DFT results

Compound	Space group	Method	Remark	Result
LaYPt2	Amm2	HISS	-	N(E) within ~0.2 eV of E_F 0.531 states/eV per atom; average Fermi velocity 5.572 10⁵ m/s
rhombohedral TaAlPb2O6	R-3	r2SCAN meta-GGA	-	calculated direct band gap 3.216 eV
orthorhombic Ga2MgPdLa	F222	r2SCAN meta-GGA	-	N(E) within ~0.2 eV of E_F 0.687 states/eV per atom
hexagonal GaP	P-6m2	SCAN	doubtful: it includes the strain energy of another functional's geometry	E − E_ZB 617.2 meV per atom
tetragonal CdAgPO4	I-4	DFT (PBEsol)	-	incompressibility 65 GPa
trigonal ordered AgIn0.5Al0.5O2	P-3m1	r2SCAN meta-GGA	-	mass per unit volume 6.816 g cm⁻³; mean NN distance 2.057 Å; a 3.073 Å; lattice constant c 12.56 Å; mean distance d_avg of the 6 nearest atoms from the Al site 1.991 Å
tetragonal Al8Ge	I4/mmm	DFT-LDA	-	calculated electronic band gap 0.0 eV
Mg4PtCu	I422	DFT-LDA	-	formation energy -0.4 eV atom⁻¹
rhombohedral AuCs2Cl	R-3m	HSE06 hybrid DFT	-	average volume per atom 47 Å³ per atom
monoclinic La4SeS3Cl4	Pm	HSE06 hybrid DFT	-	m_h* (harmonic average over directions) 0.754 m_0; G_H 29.16 GPa; VRH Young's modulus 75.54 GPa; maximum zone-centre phonon frequency ω_max of the modelled cell 263.3 cm-1; mixing energy relative to LaSeCl and LaSCl in the Pnma structure 3.652 meV per atom; VRH Poisson's ratio 0.295
monoclinic ScLu2S4	Cm	r2SCAN meta-GGA	-	mass per unit volume 5.712 g cm⁻³; mean NN distance 2.610 Å; a 12.56 Å; b-axis lattice constant 3.773 Å; lattice constant c 6.540 Å; β angle of the conventional unit cell 101.1 degrees
monoclinic Bi3Ga3TeSe5	Cm	HSE06 hybrid DFT	-	calculated electronic band gap 0.4 eV